DFT results

At the r2SCAN molecular dynamics level, one impact of a neutral 5 eV H atom on p(2×2)-reconstructed clean Si(100) with buckled dimers (incident along the normal, on a line that passes 1.79 Å from Si at the top and 0.84 Å from Si 1.4 Å below the top, slab at 0 K, at the moment of the greatest force on the projectile) (remark: the total energy wasn't well conserved; one trajectory, not a mean) shows a projectile kinetic energy of 0.24 eV.
At the r2SCAN level, non-polar orthorhombic (Pbcn) HfO2 with Ce on 12.5% of the cation sites, with the dopants filling adjacent cation planes in turn, normal to the polar phase's c axis (Hf$_{28}$Ce$_{4}$O$_{64}$ supercell, cell shape and volume relaxed to zero stress) (remark: not checked against measurements) shows a relative energy (polar Pca2_1 phase = 0) of 22.1 meV per formula unit.
At the rev-vdW-DF2 level, the reaction Ir(cod)(Cp)* + O* → Ir(Cp)* + cyclo[CH(O)CH2CH2CHCHCH2CH2CH]* on Ir(111) (cod: 1,5-cyclooctadiene) (remark: this method missed its lab check; the path may rise further; only an estimate, as no saddle converged) shows a transition-state energy relative to the separately adsorbed reactants of 0.15 eV.
According to PBEsol, the perovskite modification of CaHfO$_{3}$ (pseudomorphic (001) layer, equibiaxial strain +1%, crystal symmetry P21/m, pseudocubic axis convention a ≤ b) (remark: the same calculation in r2SCAN+rVV10 missed its lab check; r2SCAN+rVV10 missed a lab check of how strain shifts anatase's soft mode) has a soft-mode wavenumber along a of 108 1/cm, a polar soft-mode frequency ω$_{SM}$ along b of 79 1/cm, a soft-mode frequency (E ∥ c) of 176 1/cm, a fraction of the a-axis ionic permittivity due to the soft mode of 0.12, a fraction of the b-axis ionic permittivity due to the soft mode of 0.35 and a fraction of the c-axis ionic permittivity due to the soft mode of 0.17.
According to PBEsol on r2SCAN geometries, vacancy-assisted W migration in Ta$_{4}$N$_{3}$ (I4/mmm) (alloy with ordered site occupancy, diffusing atom at a Ta lattice site, forming a pair with a missing Ta atom) (remark: not checked against measurements) has a solute–vacancy binding enthalpy at 0 K (positive when the pair is bound) of 0.09 eV.
According to PBEsol at r2SCAN's lattice, an O$_\text{i}$ center in m-HfO$_{2}$ (charge state -2, C1 symmetry) has a ⟨d(O–Hf)⟩ over 2 Hf neighbors of the defect O of 2.091 Å.
At the r2SCAN level, the bcc Mo(110)/Mo(110) interface with 14.2 × 10¹⁴ O atoms/cm² between the two sides (bottom-to-top order, close-packed directions parallel) (remark: an idealized interface) shows a mean Bader charge of the interlayer's O atoms of -1.17 e and a minimum O–Mo separation of 2.04 Å.
According to PBEsol ΔSCF on HSE06 geometries, an O atom (bonded to 3 Hf at 2.10 to 2.14 Å; 5.7 Å into the amorphous HfO2 from the interface) in a stack of amorphous HfO$_{2}$ on an amorphous InGaZnO$_{4}$ substrate (remark: atoms' shifts narrowly missed their lab check; one small model of the interface; the band offset between the layers probably has the wrong sign) has an O 1s CLS vs. mean BE inside a-InGaZnO$_{4}$ of -0.63 eV, an O 1s binding-energy shift in the initial-state approximation, referenced to the mean line inside the amorphous InGaZnO$_{4}$ layer of -0.78 eV and an electronic relaxation contribution to the O 1s BE shift from the average over interior oxygen atoms of the amorphous InGaZnO$_{4}$ of 0.15 eV.
At the transition-state theory on r2SCAN+rVV10 with PBEsol's prefactor level, a single Cu adatom on 1 ML pseudomorphic Co/Ru(0001) (remark: not checked against measurements; a lower site may have been missed; the added element's arrangement is assumed; the prefactor is assumed, and may be tenfold off) shows a rate per path of the adatom exchange mechanism with a surface-layer atom at 25 °C of 4200 s⁻¹, a rate per path of the adatom exchange mechanism with a surface-layer atom at 100 °C of 240000 s⁻¹, a rate per path of the adatom exchange mechanism with a surface-layer atom at 250 °C of 2.4e+07 s⁻¹ and a rate per path of the adatom exchange mechanism with a surface-layer atom at 400 °C of 3.1e+08 s⁻¹.
According to LDA, silicon-doped tetragonal-phase Hf$_{0.5}$Zr$_{0.5}$O$_{2}$ (P42/nmc), doping level 6.25% of cation sites (lattice-matched to the polar phase's (001) plane under +1% biaxial strain, own minimum-energy orientation, cation disorder from a single Hf$_{15}$Zr$_{15}$Si$_{2}$O$_{64}$ SQS) (remark: the same calculation in r2SCAN+rVV10 missed its lab check; the tetragonal cell is distorted, and is tetragonal only on average; linear only in small fields) has a mean strain-clamped static permittivity, electronic plus ionic of 41.0, a static κ normal to the film at fixed strain, in-plane fourfold axis of 52.9, a smallest principal static relative permittivity, strain-clamped of 20.0, an intermediate principal static dielectric constant (strain-clamped) of 28.5 and a largest eigenvalue of the static dielectric tensor at fixed strain of 74.5.
At the r2SCAN level, TiN (Fm$\bar{3}$m) (under [111] uniaxial tensile stress) (remark: past the first instability in r2SCAN) shows a shortest interatomic distance d(Ti–N) at the highest stress for pairs that were neighbours before straining of 2.4 Å and a longest Ti-N distance at maximum stress among pairs that are neighbours in the undeformed lattice of 2.40 Å.
At the r2SCAN + SOC + Boltzmann transport with a constant mean free path level, SrPd$_{2}$As$_{2}$ (I4/mmm) (structure optimized with r2SCAN) (remark: not checked against measurements) shows a Δρ$_{⊥}$/ρ$_{0}$ (orbital, averaged over three axes, Bλ = 100 T·nm) of 0.57 %, a Δρ$_{⊥}$/ρ$_{0}$ (orbital, averaged over three axes, Bλ = 1000 T·nm) of 20 %, a longitudinal orbital magnetoresistance Δρ/ρ at Bℓ = 100 T nm, averaged over three axes of 0.19 % and a longitudinal orbital magnetoresistance Δρ/ρ at Bℓ = 1000 T nm, averaged over three axes of 8.3 %.
According to B2GP-PLYP-D3(BJ)//ωB97X-D3(BJ), electron-impact ion-pair formation from gas-phase RhF(CO)$_{2}$ giving Rh(CO)$_{2}$⁺ and F⁻ (remark: not checked against measurements; a ground state's spin is unsure) has a thermochemical threshold E$_{th}$(0 K) of 8.96 eV.
According to ωB97M-V//ωB97X-D3(BJ), the gas-phase dissociation Ge(OH)(OiPr)⁺ → Ge(OiPr)⁺ + OH (remark: not checked against measurements) has a D(0 K) of 1.59 eV.
According to RPBE//PBE0-D3(BJ), the gas-phase reaction NHNH → H2 + N2 (remark: not checked against measurements) has a ΔH$_{rxn}$ at 298 K of -185.6 kJ mol⁻¹.
According to transition-state theory on optB88-vdW//r2SCAN+rVV10 (no better than guessing on published processes), the initial uptake of tricarbonyl(trimethylenemethane)ruthenium after the inhibitor trimethoxy(propyl)silane (100 Pa; a layer with a one-molecule gap in each cell wherever it stays) on bare Ru(0001) surface relative to amorphous SiO$_{2}$ with 4.1 OH nm⁻² (P$_{prec}$ = 10 Pa) (remark: r2SCAN+rVV10 missed its lab check on sticking probabilities; first steps on ideal surfaces, not a film's selectivity; one patch of a glass that a learned potential made; the reference surface relaxed to a lower form; the slab has a lower form; this approach missed its lab check on selectivity; uptake on Ru(0001) may be too high) has a log10 of the Ru(0001)/SiO$_{2}$ uptake rate ratio at 150 °C of 4.6.